First-principles data

gas-phase protolysis Ni(CH2CHCH2)Cp + H2O2 → Ni(OOH)Cp + CH3CHCH2
functional: ωB97X-D3(BJ)
singlet TS entropy relative to isolated reactants (T = 298 K, p = 1 bar): -162.1 J/(mol K)
vibrational zero-point component of Δ‡H on the singlet PES referenced to the separated reactants: -7.8 kJ mol⁻¹

exchange reaction SiH3N(CH3)2(g) + SiCl(CH3)3(g) → SiH2ClN(CH3)2(g) + SiH(CH3)3(g)
functional: ωB97X-D3(BJ)
singlet TS entropy relative to isolated reactants (T = 298 K, p = 1 bar): -177.6 J/(mol K)
vibrational zero-point component of Δ‡H on the singlet PES referenced to the separated reactants: 6.4 kJ mol⁻¹

homogeneous gas-phase protolytic reaction between Ga(C2H5)2(CH3O) and CH3OH producing Ga(C2H5)(CH3O)2 and C2H6
functional: ωB97X-D3(BJ)
singlet TS entropy relative to isolated reactants (T = 298 K, p = 1 bar): -176.3 J/(mol K)
vibrational zero-point component of Δ‡H on the singlet PES referenced to the separated reactants: -4.5 kJ mol⁻¹

homogeneous gas-phase protolytic reaction between HfCl2F2 and HF producing HfClF3 and HCl
functional: ωB97X-D3(BJ)
singlet TS entropy relative to isolated reactants (T = 298 K, p = 1 bar): -137.3 J/(mol K)
vibrational zero-point component of Δ‡H on the singlet PES referenced to the separated reactants: -3.4 kJ mol⁻¹